Calculated properties

ordered GaP0.6As0.4 [Cm], neutral Va_Ga center (site 1 of 5), cell size N_atoms = 30 by PBEsol → mean outward shift of the defect site's first shell of neighbours -0.314 Å, largest shift of a host atom 0.325 Å
tetragonal MoSi2 (001), 15.6 Å thick by LDA → surface energy 2.67 J/m²